{"compound": "substitutional La on the Zr site with a paired O vacancy at the 180° domain boundary on the (010) plane in polar Pca2₁ ZrO2", "system": "DW with no tetragonal-mode reversal or polar-layer shift, charge state +1, complex at (0, 0, 0) and (-0.25, -0.25, 0.25) of the nonpolar parent, 3-coordinate O site, 54 Å² of DW per complex", "method": "r2SCAN+rVV10", "remark": "the defect changes its form as the wall passes", "shortest lanthanum bond at the most stable domain-wall position [Å]": 2.28, "q_Bader(La) at the most stable domain-wall site [e]": 2.13}
{"compound": "substitutional La on the Hf site with a paired O vacancy at the 180° domain boundary on the (010) plane in polar Pca2₁ HfO2", "system": "for a complex in the +1 charge state at (0, 0, 0) and (-0.25, -0.25, -0.25) of the nonpolar parent cell, 3-fold oxygen site, one complex per 53 Å² of Pbca-like wall, tetragonal distortion inverted, polar layers in registry", "method": "r2SCAN+rVV10", "remark": "the defect changes its form as the wall passes", "shortest lanthanum bond at the most stable domain-wall position [Å]": 2.31, "q_Bader(La) at the most stable domain-wall site [e]": 2.15, "smallest La bond length, lower-energy domain [Å]": 2.32, "net Bader charge of La in the lower-energy domain [e]": 2.15}
{"compound": "La_Ga at the 180° domain wall parallel to (10-10) in hexagonal wurtzite GaN", "system": "zigzag inversion domain wall IDB*, defect charge 0, one defect in every 99 Å² of wall plane", "method": "r2SCAN+rVV10", "shortest lanthanum bond at the most stable domain-wall position [Å]": 2.27, "q_Bader(La) at the most stable domain-wall site [e]": 1.85, "smallest La bond length, lower-energy domain [Å]": 2.28, "net Bader charge of La in the lower-energy domain [e]": 1.84}
{"compound": "substitutional La on the Hf site with a paired O vacancy at the 180° domain boundary on the (100) plane in polar Pca2₁ Hf0.5Zr0.5O2", "system": "tetragonal pattern flipped across the wall, polar layers lined up, alternating cation planes stacked along c, complex in the +1 charge state occupying (0, 0, 0) and (-0.25, -0.25, 0.25) of the nonpolar parent structure, 3-coordinated oxygen site, one complex every 51 Å² of wall", "method": "r2SCAN+rVV10", "shortest lanthanum bond at the most stable domain-wall position [Å]": 2.24, "q_Bader(La) at the most stable domain-wall site [e]": 2.12, "smallest La bond length, lower-energy domain [Å]": 2.26, "net Bader charge of La in the lower-energy domain [e]": 2.11}